Task: estimate the RPBE//rev-vdW-DF2 result for Ru(acac)2(CO)2 adsorbed on Ru(10-15) precovered with 4.1 CH3 per nm² (1.69 nm² cell, acac: acetylacetonate) (remark: the same calculation in rev-vdW-DF2 missed its lab check on clean surfaces).
Answer: adsorption energy ΔE$_{ads}$ (exothermic negative) 1.52 eV

Q: What does rev-vdW-DF2//r²SCAN+rVV10 give for the reaction S(g) → S(surface) on originally adsorbate-free Si(100) with buckled dimer rows in p(2×2) order, with 3.4 S nm⁻² added by adsorption (1.18 nm² cell) (remark: r2SCAN+rVV10 missed its lab check on metals; a rebuilt layer, which a real surface needn't reach)?
A: The mean energy of reaction for building up this coverage from zero is -4.81 eV.

Q: What does HISS give for a Cr-for-Ti substitution in anatase (titanium dioxide) (net spin 1 μB at charge +3 and 2 μB at charge +2) (remark: the same atoms are lower as another defect; the spin is unsure; the host also self-traps holes; such barriers missed their lab check, and real ones can be far lower)?
A: The classical barrier for hole capture at charge state +2 (configuration-coordinate diagram) is 0.09 eV and the E$_b$ (Marcus), hole capture, q = +2 is 0.09 eV.

Q: What does transition-state theory on RPBE with PBEsol's prefactor give for a single Fe adatom at a close-packed step of Ta(110) (remark: the same calculation in r2SCAN+rVV10 missed its lab check on barriers)?
A: The hopping rate per path for step descent at 25 °C is 4.1e-08 s⁻¹, the hopping rate per path for step descent at 100 °C is 0.00043 s⁻¹, the hopping rate per path for step descent at 250 °C is 16 s⁻¹ and the hopping rate per path for step descent at 400 °C is 5600 s⁻¹.

Task: estimate the PBEsol on r²SCAN geometries result for interstitial Sb in amorphous La$_2$O$_3$ (charge +5, Fermi level at mid-gap, mean over cells' lowest sites) (remark: not checked against measurements; a learned potential made the glass; charge or spin leaves the guest in some cells; an electronic state is unsure; the glass settled further in some cells).
Answer: E$_{sol}$ vs. bulk Sb 1.69 eV and solution energy relative to a free antimony atom -1.41 eV

Task: estimate the HSE06 ΔSCF on r²SCAN geometries result for the O atom (of those within 4 Å) whose 1s level changes most at an O vacancy holding one H (charge -1; with two electrons trapped on metals) in amorphous oxide with a metal composition of In:Ga:Zn = 1:1:2 (remark: not checked against measurements; a learned potential made the glass; without the cell's charged background, about 0.2 eV higher per unit of positive charge; most sites may ionize in a larger cell; some sites include a lasting rearrangement of the glass; most sites are probably less stable than at charge +1).
Answer: mean shift in O 1s core-electron binding energy (ΔCEBE) across 29 sites, measured from the oxygen average in the defect-free film -0.33 eV, ΔBE(O 1s) relative to the O mean in the defect-free film (min of 29 sites) -1.46 eV, O 1s core-level binding energy shift relative to the O average in the defect-free film (maximum over 29 sites) 0.93 eV, ΔE$_B$(O 1s) averaged over the 3 sites with a first coordination shell of 1 Ga and 2 Zn, measured from the mean O value in the film without defects 0.13 eV, ΔE$_B$(O 1s) averaged over the 3 sites with a first coordination shell of 1 Ga and 3 Zn, measured from the mean O value in the film without defects 0.51 eV and average O 1s chemical shift for oxygen bonded to 1 In, 1 Ga and 2 Zn (3 sites, relative to the mean oxygen binding energy in the defect-free film) 0.15 eV

Q: What does harmonic transition-state theory on r²SCAN+rVV10//rev-vdW-DF2 give for the reaction AlCpI* → AlI* + (Cp)* on Al/Rh-terminated RhAl(110) (remark: the same calculation in rev-vdW-DF2 missed its lab check on barriers; an adsorbate's ring lies on the surface, and has nearly left its metal)?
A: The log₁₀ of the forward rate constant k$_f$ (s⁻¹) at 200 °C is 9.4, the log₁₀ of the forward rate constant k$_f$ (s⁻¹) at 300 °C is 10.2 and the log₁₀ of the forward rate constant k$_f$ (s⁻¹) at 400 °C is 10.7.

Q: What does DFT (r2SCAN) give for Al on Ga's site next to a vacancy of Ga in wurtzite GaN in P63mc (charge -2, C1 symmetry, local vibrational mode: the 2nd highest of 5 found about its light atoms, mostly of atoms other than the defect's Al) (remark: may lie within the host's longitudinal optical band)?
A: The harmonic vibrational frequency is 754 cm⁻¹.

Q: What does DD-r²SCAN give for a Zn vacancy defect adjacent to an Al-for-Ga substitution in IGZO in No. 10 (with its cations ordered, net spin 0 μB at charge 0 and 1 μB at charge -1, in a metastable form at charge 0) (remark: one charge is never the lowest (negative U); may be a broken-symmetry spin state; such values missed their lab check)?
A: The energy released on relaxing charge state 0 from the equilibrium geometry of charge state -1 to its own is 1.01 eV and the energy released on relaxing charge state -1 from the equilibrium geometry of charge state 0 to its own is 1.47 eV.

Q: What does DFT (r2SCAN) give for anatase TiO$_2$ (I41/amd) doped with Cl on 3.12% of the O sites (1.8×10²¹ cm⁻³) (periodic array of neutral dopants, at the undoped r2SCAN lattice, site symmetry m) (remark: not checked against measurements)?
A: The SOC-induced change in E$_F$ − E$_{CBM}$ (undoped host, rigid-band approximation, same electron concentration) is 0.000 eV.

Q: What does HSE06-D3(BJ)//r²SCAN+rVV10 give for the etch step SF4(g) → F (on 2 Zn) + SF3 (on 1 O) (SF4 breaking its S-F bond) on pristine wurtzite ZnO(10$\bar{1}$0) (1.34 nm² cell) (remark: the saddle covers only a later part of the step)?
A: The calculated thin-slab energy gap at the reaction saddle point, taking surface states into account is 2.56 eV.

Q: What does DFT (r2SCAN) give for an O atom (neighbours Ga at 1.87 Å (which has 4 O), Ga at 1.87 Å (4 O), Ga at 2.07 Å (3 O); 3.14 Å from the defect) at an O vacancy (charge 0; the missing O was bonded to 3 Ga; nearest metals Ga at 1.4 Å, Ga at 1.5 Å, Ga at 2.8 Å, Ga at 3.4 Å and Ga at 3.6 Å) in amorphous Ga-Zn oxide (Ga:Zn = 2:1) (remark: not checked against measurements; a learned potential made the glass; includes a lasting rearrangement of the glass; with the core hole its sign may differ)?
A: The O 1s BE shift (initial state only) vs. mean O BE of the defect-free film is 0.14 eV and the O 1s BE shift (initial state only, same atom, defective minus pristine) is -0.56 eV.

Q: What does DFT (r2SCAN) give for an H atom (neighbours Zn at 1.70 Å (which has 3 O), Zn at 1.71 Å (3 O); nearest O at 2.62 and 2.65 Å) at an O vacancy with one H 2.3 Å away (charge -1; as H on metal; the missing O was bonded to 2 In and 1 Zn; the metals nearest to the vacant site are In at 1.6 Å, In at 1.8 Å, Zn at 2.3 Å, Zn at 2.8 Å and Zn at 3.3 Å) in amorphous oxide with a metal composition of In:Ga:Zn = 2:1:2 (remark: such values missed their lab check, which had only other elements; a learned potential made the glass; metals trap two of the electrons, and in HSE06 such forms are almost never as stable as charge +1)?
A: The ²H quadrupole coupling constant C_Q is 0.051 MHz and the η$_Q$ is 0.58.

Task: estimate the hybrid DFT (HSE06) result for a H interstitial defect adjacent to an Al-for-Si substitution in hafnon (hafnium silicate) (charge +1, spin 1/2, about C1 symmetry, nucleus: O with 1 Si at 1.63 Å and 2 Hf at 2.11 to 2.31 Å, 2.83 Å from the atom with the most spin).
Answer: oxygen-17 hyperfine interaction tensor eigenvalue closest to zero 0.43 MHz, ¹⁷O principal hyperfine coupling constant (middle by magnitude) 0.54 MHz, principal component of A(¹⁷O) with the largest absolute value -12.6 MHz and core spin-polarisation contribution to A$_{iso}$(¹⁷O) 3.38 MHz

Q: What does ωB97M-V//r²SCAN+rVV10 give for CH3CH2SH(ads) on the clean (110) face of GaSb (coverage 0.63 per nm², intact) (remark: the same calculation in r2SCAN+rVV10 missed its lab check)?
A: The adsorbate binding energy E$_b$ (more negative = stronger binding) is -0.99 eV.

Q: What does DFT (LDA) give for (Ca, Sn)-codoped GaN in the rocksalt structure (8.33% and 8.33% of cation sites, respectively) (stress-free, one quasi-random Ga40Ca4Sn4N48 cell) (remark: the same calculation in r2SCAN+rVV10 missed its lab check)?
A: The energy relative to the wurtzite phase is 636.0 meV per formula unit.

Q: What does RPBE//rev-vdW-DF2 give for the reaction AlHCl* → AlH* + Cl* on Al-terminated NiAl(100) (remark: this method puts whole depositions too far uphill)?
A: The reaction energy for separately adsorbed reactants and products is -0.24 eV.

Q: What does rev-vdW-DF2 on r²SCAN+rVV10 geometries give for the reaction Si-N + H2 → Si-H + H-N of one molecule with one Si-N bond in Si$_4$O$_5$N$_2$ in non-crystalline form (at one 1.8 Å bond picked for a low transition state, with the attacked Si bonded to 3 N and 1 O, and the leaving N to 3 Si at angles of 88° and 129° to the bond) (remark: the same calculation in r2SCAN+rVV10 missed its lab check on reaction energies; a learned potential made the glass)?
A: The product-state energy with the free molecule plus empty glass as the zero of energy (negative = more stable) is 0.22 eV.

Q: What does hybrid DFT (HSE06) give for Si on C's site near the interface of nitrided SiO2 on the polar faces of 4H-SiC (6.4 Å into the 4H-SiC from interface 1, the Si face, (0001), of 4H-SiC against nitrided SiO2, at a site bonded to 4 Si) (remark: one site in one model; one charge is only metastable; this method missed its lab check)?
A: The vertical charge transition level (charge +2 to +1) above the valence-band maximum of 4H-SiC is 0.28 eV, the E$_{relax}$ after vertical transition (+2 → +1) is 0.37 eV, the vertical charge transition level (charge +1 to +2) above the valence-band maximum of 4H-SiC is -0.35 eV, the E$_{relax}$ after vertical transition (+1 → +2) is 0.26 eV and the 1D configuration coordinate offset ΔQ, charge states +2/+1 is 1.5 amu^½ Å.

Task: estimate the r²SCAN ΔSCF on r²SCAN+rVV10 geometries result for a Si atom (in Cl5Si2; bonded to 2 Cl and Si, and to 2 O of the surface) of the adsorbed product of the step O-H* + Si2Cl6 → O-Si(SiCl3)Cl2* + HCl (SiCl3 = trichlorosilyl) on In$_2$O$_3$(111) (bixbyite, hydroxylated, bridging OH: 3.4 nm⁻²) (coverage 0.56 per nm²) (remark: its lab check passed, but had no case like this; the product may have lower forms).
Answer: binding energy E$_b$ of the silicon 2p3/2 level with respect to the vacuum level of the surface without adsorbates (calibrated to one measured line) 106.62 eV

Task: estimate the r²SCAN on r²SCAN+rVV10 geometries result for a surface Ta atom (bonded to 5 N, and to Cl of the adsorbate; 0.6 Å below the adsorbate-free surface's top heavy atom) beside intact adsorbed AlMe2Cl on structurally distorted (100)-oriented cubic TaN with a bare surface (coverage 0.65 per nm²) (remark: the thin slab distorts; the surface is metastable, as it has a lower form).
Answer: Bader effective charge of tantalum in the ground state 1.74 e and final-state Bader charge of Ta, including the core-hole charge 1.23 e

Task: estimate the hybrid DFT (HSE06) result for F on O's site next to N on O's site in rutile GeO2 in P42/mnm (charge +1, spin 1/2, about C2v symmetry, nucleus: Ge with 5 O at 1.86 to 1.88 Å and 1 N at 1.97 Å, 1.97 Å from the atom with the most spin).
Answer: e²qQ/h of ⁷³Ge -11.9 MHz, quadrupolar asymmetry parameter η$_Q$ 0.54, Voronoi atomic spin population ρ -0.007 electrons, atomic s spin population ρ$_s$ (PAW sphere) -0.004 electrons and p-orbital spin population in the atom's PAW sphere -0.009 electrons

Q: What does hybrid DFT (HSE06) give for C on O's site next to P on Si's site in α-quartz SiO2 in P3221 (net spin 0 μB at charge +3 and 1 μB at charge +2) (remark: one charge is never the lowest (negative U); the pair isn't bound at some charges; an unsure charge correction; such energies were too low in their lab check)?
A: The E$_{em}$^vert (e⁻ capture, initial q = +3) is 3.61 eV and the vertical valence-band-to-defect transition energy, initial charge +3 is 4.22 eV.

Task: estimate the DFT (r2SCAN) result for a Gd-for-Al substitution in YAG (YAG) (on the 16a site with 6 O neighbours at a mean 1.92 Å) (remark: this charge state isn't settled).
Answer: shortest Gd–O separation, defect charge +1 2.20 Å and Gd dopant offset from the lattice site at q = +1 0.08 Å